DFT results

Co on Si's site in 3C-SiC (F-43m) was studied in DD-RSH-CAM (remark: less sure for a partly filled d or f shell; this method missed its lab check), where its (-/2-) charge transition level above the VBM equals 1.96 eV and its (-/2-) charge transition level below the CBM equals 0.49 eV.

Within ωB97M-V/SMD//B3LYP-D4, the first transition state in the aqueous cleavage of the Si-O bond of Si(CH3)2(OH)-OSiH3 (a cluster model of a low-k organosilicate) by water (3 further explicit waters, in pure water, associative path; at this point: Si-O forms and 2 H transfers) is found to have a WBI of the Si–O bond to the leaving group of 0.49, an intrinsic atomic orbital partial charge on the central silicon atom of 1.66 e, a q_IAO(leaving O) of -1.05 e and a Si-O Wiberg bond order (forming bond) of 0.46.

The reaction F* + SiMe3(NMe2) → NMe2* + SiMe3F (SiMe3(NMe2) = (dimethylamino)trimethylsilane) on HfO₂ (amorphous, 6.7 surface F per nm²) (A = 1.19 nm² per cell) was studied in r²SCAN+rVV10 (remark: one patch of a glass that a learned potential made; the slab has a lower form), where its d_TS(Si–F) of the bond formed in the reaction equals 1.77 Å, its d_TS(N–Hf) of the bond formed in the reaction equals 2.17 Å, its Si–N separation at the saddle point for the bond that breaks equals 2.50 Å, its F–Hf separation at the saddle point for the bond that breaks equals 2.12 Å, its lower limit on the imaginary-mode wavenumber at the TS equals 121 cm^-1 and its zero-point correction to the activation energy measured from the separated reactants equals 0.05 eV.

Within rev-vdW-DF2//r²SCAN+rVV10, the reaction [C2H4S2]H* + Ru(EtCp)2 → [C2H4S2]Ru(EtCp)* + EtCpH (Ru(EtCp)2 = bis(ethylcyclopentadienyl)ruthenium) at a full inhibitor layer of 1,2-ethanedithiol (bound by ethanedithiol → C2H5S2* + ½ H2; 3.2 per nm²) on clean (0001) surface of ruthenium (A = 1.57 nm² per cell) (remark: not checked against measurements) is found to have an energy of the transition state with respect to the separated reactants of 1.41 eV, a surface reaction barrier starting from the adsorbed state of 2.08 eV and an E(adsorbed products) − E(separated reactants) of 0.60 eV.

A Ta interstitial defect in CuAu-ordered Ga₀.₅Al₀.₅As (ordered alloy) was studied in DD-RSH-CAM, where its distance between Ta and its nearest neighbor Ga in the +2 charge state equals 2.68 Å, its distance between Ta and its nearest neighbor Ga in the +1 charge state equals 2.60 Å, its distance between Ta and its nearest neighbor Ga in the 0 charge state equals 2.56 Å and its distance between Ta and its nearest neighbor Ga in the -1 charge state equals 2.55 Å.

Within scalar-relativistic MP2, an isolated Fe⁰–In⁰ atom pair (lowest state found, impact parameter b = 0, vs. E_cm) (remark: not checked against measurements; less sure, as one determinant describes the pair poorly) is found to have a distance of closest approach at 10 eV of 1.624 Å.

The reaction BCl* → B* + Cl* (decomposition of an adsorbed fragment; the group's Cl moves to a surface Ge atom that is three or more bonds from its site) bridging neighbouring atoms of two dimers in one row (Ge and Ge) on Ge-terminated Si(001)-(2×1), clean apart from the reaction site, with Ge as the top atomic layer (A = 2.36 nm² per surface cell) was studied in transition-state theory on RPBE//r²SCAN+rVV10 (remark: r2SCAN+rVV10 missed its lab check on barriers; the surface rearranged as it relaxed), where its log k (base 10, s⁻¹), 400 °C equals 4.4, its log k (base 10, s⁻¹), 600 °C equals 6.4, its log k (base 10, s⁻¹), 800 °C equals 7.6 and its log k (base 10, s⁻¹), 1000 °C equals 8.5.

Within r²SCAN, an In atom (bonded to 6 O; 3.96 Å from the defect) at interstitial H (charge -1; as H on metal; nearest metals Zn at 1.6 Å, Zn at 1.7 Å, In at 2.9 Å, In at 3.1 Å and Zn at 3.3 Å) in amorphous In-Ga-Zn oxide (In:Ga:Zn = 2:1:3) (remark: not checked against measurements; a learned potential made the glass; usually not the lowest form at this charge; without the cell's charged background, about 0.2 eV higher per unit of positive charge; with the core hole its sign may differ) is found to have an In 1s binding energy shift in the initial-state approximation, relative to the In mean in the pristine film of 0.03 eV and an initial-state contribution to the In 1s binding energy shift, referenced to the same atom with no defect present of -0.25 eV.

Within ωB97M-V//ωB97X-D3(BJ), the gas-phase dissociative electron attachment e⁻ + HfCl3(StBu) → HfCl3 + StBu⁻ (remark: not checked against measurements) is found to have a thermochemical reaction threshold ΔE(0 K) of 1.91 eV.

Within r²SCAN, In on Ti's site in tetragonal BaTiO3 (P4mm) (remark: the perfect host is probably unstable at 0 K) is found to have a distance between In and its nearest neighbor O in the -1 charge state of 2.11 Å and a magnitude of the In displacement from its lattice site for defect charge -1 of 0.09 Å.

Within r²SCAN, a free-standing (111) nanofilm (thickness 3 nm) of molybdenum (Mo) (Im-3m, No. 229) (33 monolayers) is found to have a DOS at E_F of 0.654 states/(eV atom).

A Ga atom (neighbours O at 1.86, 1.90, 1.97 and 2.03 Å; H at 1.67 Å; nearest metal Zn at 2.94 Å; 1.67 Å from the defect) at an O vacancy holding two H (charge +2; as one H on metal and a hydroxyl; the missing O was bonded to 3 In and 1 Ga; nearest metals Ga at 1.7 Å, In at 2.3 Å, In at 2.6 Å, In at 2.9 Å and In at 3.3 Å) in amorphous 3:1:1 indium-gallium-zinc oxide was studied in r²SCAN (remark: such values missed their lab check; a learned potential made the glass), where its quadrupole interaction constant C_Q of the ⁷¹Ga nucleus equals -7.9 MHz and its quadrupolar asymmetry equals 0.19.